First-principles data

formula, symmetry, case, method, remark, result
"Cu diffusion in the fcc Ir matrix, away from grain boundaries", -, -, RPBE, the same calculation in r2SCAN missed its lab check, migration barrier of the pair of substitutional Cu and a vacancy on Ir sites 2.24 eV
SnF4(001) surface, -, "reaction Sn(OH)* + 3 F* → Sn vacancy + SnF3(OH)(g) at a top Sn atom (originally bonded to 6 F), surface area of 1.65 nm² per cell", HSE06-D3(BJ)//r2SCAN+rVV10, not checked against measurements, desorption energy of the etch product 4.31 eV
"Zn-Ti co-doped h-BN-like GaN (8.33% Zn, 8.33% Ti of cation sites), constrained to be planar", -, "Ga40Zn4Ti4N48 SQS supercell, one configuration, coherent with wurtzite (0001) at 0% biaxial strain", r2SCAN+rVV10, the same calculation in HSE06 missed its lab check, theoretical band gap (counting any defect levels) 2.0 eV
amorphous In-Ga-Zn oxide (In:Ga:Zn = 1:2:1), -, "Zn atom (bonded to 4 O; 2.49 Å from the defect) at interstitial H (charge -1; as a hydroxyl; nearest metals Zn at 2.5 Å, Zn at 2.5 Å, Ga at 2.6 Å, Ga at 2.6 Å and Ga at 2.9 Å)", r2SCAN meta-GGA, "such values missed their lab check; a learned potential made the glass; metals trap two of the electrons, and in HSE06 such forms are almost never as stable as charge +1; includes a lasting rearrangement of the glass; the sign means little, as η is near 1", quadrupole coupling C_Q of ⁶⁷Zn 10.5 MHz; field-gradient asymmetry η 0.94
HfO4Zr, "Pc, #7", "nitrogen–aluminum defect pair (N_O–Al_Hf), polar orthorhombic phase, Hf and Zr in alternate (001) planes, charge +1, spin 1/2, on the O site with 2 Hf and 1 Zr at a mean 2.11 Å, about C1 symmetry, nucleus: Hf with 7 O at 2.08 to 2.29 Å, 3.13 Å from the atom with the most spin", HSE06 hybrid DFT, -, net spin on the atom (in its Voronoi cell) 0.008 electrons; net s spin on the atom (in its PAW sphere) 0.001 electrons; net p spin on the atom (in its PAW sphere) 0.001 electrons; net d spin on the atom (in its PAW sphere) 0.006 electrons
alpha-Ge, -, "silicon–silicon defect pair (Si_Ge–Si_Ge), at the measured lattice, charge 0, D3d symmetry, local vibrational mode: the highest of 3, shared by the defect's Si and Si", r2SCAN meta-GGA, -, "harmonic wavenumber 447 cm-1; harmonic wavenumber (64-site cell, one k-point) 455 cm-1; harmonic wavenumber (³⁰Si in place of ²⁸Si at both of the defect's Si) 432 cm-1"
PtSSe (Se-Pt-S from the bottom) on PtSe2 bilayer in AbC BcA stacking, -, "registry given bottom first, anions in caps, strained to a shared lattice constant a", rev-vdW-DF2, not checked against measurements, electrostatic potential step (vacuum above minus below) -697.1 mV; interlayer shear mode of rigid layers 12.3 cm-1; interlayer breathing mode of rigid layers 26.8 cm-1
reaction Ru(C6H6)(chd)* + O* → Ru(cyclo[CH2CHCHCHCHCH])(C6H6)* + OH* on Ru(10-11), -, "chd: 1,3-cyclohexadiene", r2SCAN+rVV10//rev-vdW-DF2, the same calculation in rev-vdW-DF2 missed its lab check, activation barrier from the separately adsorbed reactants 2.33 eV
zinc blende GaP, -, "vacancy–cadmium defect pair (V_P–Cd_Ga), charge +1, spin 1/2, about Cs symmetry, nucleus: Ga with 4 P at 2.36 to 2.39 Å, 3.7 Å from the atom with the most spin, mean of 2 alike", r2SCAN on HSE06 geometries, this charge is never the stable one, net spin on the atom (in its Voronoi cell) 0.007 electrons
luzonite AlAs4Ga3, -, "molybdenum on the gallium site, chemically ordered alloy", DD-RSH-CAM, less sure for a partly filled d or f shell, transition level above valence band (+1/0) 0.84 eV; transition level below conduction band (+1/0) 1.05 eV; transition level above valence band (0/-1) 1.42 eV; transition level below conduction band (0/-1) 0.47 eV
interstitial-type O defect near the interface of an orthorhombic HfO2(100) layer on non-crystalline SiO2, -, "d = 1.2 Å from interface 1 into a-SiO2, bonding: 2 O (q = +2), 1 Hf + 1 Si (q = -2)", HSE06 hybrid DFT, one site in one model; not converged with the cell's size; this method missed its lab check, transition level above valence band of orthorhombic HfO2 (0/-2) 2.49 eV; transition level below conduction band of orthorhombic HfO2 (0/-2) 3.54 eV; transition level above valence band of amorphous SiO2 (0/-2) 3.03 eV; transition level below conduction band of amorphous SiO2 (0/-2) 4.44 eV
gas-phase protolysis WH2Cp2 + CH3SH → WH(CH3S)Cp2 + H2, -, -, r2SCAN-D4//ωB97X-D3(BJ), the same calculation in ωB97M-V missed its lab check on transition metals' reaction enthalpies, reaction enthalpy at 298 K -31.6 kJ/mol
beta-Ga2O3, "C2/m, #12", "titanium–lithium defect pair (Ti_Ga–Li_Ga), charge 0, spin 1/2, on the Ga site with 4 O at a mean 1.84 Å and the Ga site with 6 O at a mean 2.00 Å, about C1 symmetry, nucleus: Ga with 4 O at 1.83 to 1.86 Å, 3.31 Å from the atom with the most spin", HSE06 hybrid DFT, "the sign means little, as η is near 1", quadrupole coupling eQVzz/h of ⁶⁹Ga 16.2 MHz; field-gradient asymmetry η 0.91
AsGa, "F-43m, #216", "ordered alloy with boron at a site fraction x = 1/8 on the gallium sublattice, charge-neutral Ga7BAs8 cell with F-43m symmetry, under [111] uniaxial tensile stress, remaining stresses zero", r2SCAN meta-GGA, the structure may change to another form before the highest stress, "transverse strain (perpendicular to the load and to [1-10], at 22.5% tensile strain) -1.5 %"
a-Al2O3 between two TiN(001) contacts, -, Ti atom (bonded to 5 N at 2.03 to 2.14 Å and 1 O at 2.21 Å; bonded to the added O; 4.2 Å into the electrode from the electrode's outer plane) at O on N's site (4.2 Å into the electrode from the electrode's outer plane) in a stack, LAK ΔSCF on r2SCAN geometries, "atoms' shifts narrowly missed their lab check; one small model of the interface; the stack has a lower, rebuilt form", "core-level Ti 2p3/2 binding energy (from the Fermi level, calibrated to one measured line) 454.95 eV; core-level Ti 2p binding-energy shift (relative to the mean line inside the electrode without the defect) -0.10 eV"
Sb at the coincidence boundary between Mo (110) and TiN (001), -, "substitutional solute on the Mo sublattice at 3.2 Å from the interfacial plane, 0.84 nm² per solute, 12:10 supercell matching, rotation 26.2°, in-plane strain in TiN of -1.9% and -4.1%", r2SCAN meta-GGA, "not checked against measurements; an idealized interface, with no sites tried inside the TiN", segregation energy from a substitutional site in bulk Mo (negative if bound) -0.80 eV